β1-trinickel silicide, uniaxially strained by +2% along [110], zero transverse strain by HSE03 => near-Fermi-level density of states (DOS, window half-width ≈ 0.2 eV) 0.402 states/eV per atom, avg. Fermi velocity vF 1.888 10⁵ m/s, E_strain 4.800 meV atom⁻¹, longitudinal stress in uniaxial tension (+) or compression (−) 7.124 GPa
Ti₃S₂Se₃Te (P3m1, no. 156) by rVV10 => near-Fermi-level density of states (DOS, window half-width ≈ 0.2 eV) 0.384 states/eV per atom, arithmetic mean of the Voigt and Reuss shear moduli 21.87 GPa, aggregate Young's modulus Y (VRH) 54.98 GPa, second-order elastic constant C11 102.7 GPa, second-order elastic constant C12 27.26 GPa, second-order elastic constant C13 15.49 GPa
C54 titanium disilicide (Fddd, no. 70) by DFT (r2SCAN) => near-Fermi-level density of states (DOS, window half-width ≈ 0.2 eV) 0.348 states/eV per atom, intraband plasma frequency ωp (isotropic average) 5.329 eV, product of resistivity and electron mean free path, averaged over directions 11.98 10⁻¹⁶ Ω m² [measured: plasma energy = 4.2 eV (optical)]
β1-Cu3Al (Fm-3m) by AM05 => near-Fermi-level density of states (DOS, window half-width ≈ 0.2 eV) 0.265 states/eV per atom, avg. Fermi velocity vF 11.81 10⁵ m/s
CrCuTe₄ (P2/m, no. 10) by PBEsol+SOC => near-Fermi-level density of states (DOS, window half-width ≈ 0.2 eV) 0.409 states/eV per atom, maximum local spin moment 2.842 μB, largest orbital moment magnitude on any atom 0.003 μB
Mo₃Sn (Pm3̄n, no. 223), lattice parameters set to Mo₃Al values by DFT (r2SCAN) => near-Fermi-level density of states (DOS, window half-width ≈ 0.2 eV) 0.520 states/eV per atom
Sc₆TaSbO₂ (Fm3̄m, no. 225), lattice parameters set to Sc₆TaNbO₂ values by r²SCAN+rVV10 => near-Fermi-level density of states (DOS, window half-width ≈ 0.2 eV) 1.164 states/eV per atom
Co₄Rh (I4/m, no. 87), (001)-plane biaxial strain: -1% by PBEsol+SOC => near-Fermi-level density of states (DOS, window half-width ≈ 0.2 eV) 1.265 states/eV per atom, maximum local spin moment 1.735 μB, largest orbital moment magnitude on any atom 0.080 μB
Mg2CdN2 (I4/mmm), on the lattice of Mg2ZnN2 by DFT (r2SCAN) => near-Fermi-level density of states (DOS, window half-width ≈ 0.2 eV) 0.101 states/eV per atom
TiVGe (P4/nmm, no. 129) by hybrid DFT (HSE06) => near-Fermi-level density of states (DOS, window half-width ≈ 0.2 eV) 0.431 states/eV per atom, arithmetic mean of the Voigt and Reuss shear moduli 58.17 GPa, aggregate Young's modulus Y (VRH) 156.7 GPa, second-order elastic constant C11 205.0 GPa, second-order elastic constant C12 197.3 GPa, second-order elastic constant C13 93.97 GPa
Mg3AuGa3Ge2 (P-62m) by rVV10 => near-Fermi-level density of states (DOS, window half-width ≈ 0.2 eV) 0.340 states/eV per atom
LiRuPdIn (F-43m) by TASK => near-Fermi-level density of states (DOS, window half-width ≈ 0.2 eV) 0.700 states/eV per atom, avg. Fermi velocity vF 4.781 10⁵ m/s
HfTaRh₆ (P4/mmm, no. 123) by rev-vdW-DF2 => near-Fermi-level density of states (DOS, window half-width ≈ 0.2 eV) 0.633 states/eV per atom
InYO₂ (R3̄m, no. 166) by hybrid DFT (HSE06) => near-Fermi-level density of states (DOS, window half-width ≈ 0.2 eV) 0.133 states/eV per atom
ZrPt₂ (Immm, no. 71) by r²SCAN+SOC => near-Fermi-level density of states (DOS, window half-width ≈ 0.2 eV) 0.589 states/eV per atom, avg. Fermi velocity vF 3.442 10⁵ m/s
ZrNb2Mo (P4/mmm) by DFT (PBEsol) => near-Fermi-level density of states (DOS, window half-width ≈ 0.2 eV) 1.184 states/eV per atom, avg. Fermi velocity vF 4.354 10⁵ m/s, arithmetic mean of the Voigt and Reuss shear moduli 51.22 GPa, aggregate Young's modulus Y (VRH) 139.0 GPa, second-order elastic constant C11 285.9 GPa, second-order elastic constant C12 113.8 GPa